DFT results

## Cu2ZnGeSe2S2 (Pmn21), N on Se's site, in the growth that favours it most
r2SCAN with HSE06 band edges results
energy of defect formation with the Fermi level at the gap centre: 2.45 eV

## barium gallium oxide Ba$_4$Ga$_2$O$_7$ (P2$_1$/c, #14), interstitial Ga (Ga$_{i}$), at the defect's most favorable μ limit
r2SCAN with HSE06 band edges results
formation energy E$_f$ of the defect with charge -3 for a Fermi level at the top of the valence band: 15.99 eV

## Li$_4$SeO$_5$ (100) (C2/c, #15), Li termination above O and Li, from the bulk band edges
HSE06 results
ionization potential (IP): 6.71 eV

## silver gold oxide AgAuO$_2$ (P2$_1$/c, #14), Cd on the Ag site (Cd$_{Ag}$)
HSE06 results
donor level (0/+1) above E$_v$: 1.73 eV
donor level (0/+1) below E$_c$: 0.08 eV

## rubidium protactinium sulfide RbPaS$_3$ (Pm$\bar{3}$m, #221), H interstitial defect (H$_{i}$)
r2SCAN+rVV10 with HSE06 band edges results
emission FWHM at room temperature for hole capture in charge state 0: 0.35 eV

## nickel aluminum oxide NiAl$_2$O$_4$ (P4$_1$22, #91), (100) slab, half a plane of Ni$_2$O$_4$ termination above NiAl$_3$O$_4$
r2SCAN+U results
energy of occupied surface states above the valence band maximum: 0.36 eV
surface LUMO depth below the bulk conduction band minimum: 1.86 eV
direction-averaged surface stress (tensile positive): 1.7 N/m

## magnesium scandium oxide MgSc$_2$O$_4$ (Fd$\bar{3}$m, #227), (100) slab, half a plane of Mg termination above Sc$_2$O$_4$, from the bulk band edges
HSE06 results
electron affinity (EA): 1.13 eV

## lanthanum gallium nitride La$_2$GaN$_3$ (C2/c, #15), neutral N-site vacancy (V$_{N}$), 4e site (0, 0.6, 0.25), under N-rich conditions
r2SCAN results
ΔE$_f$ without atomic relaxation: 3.03 eV
total magnetic moment change ΔM: 1 Bohr magnetons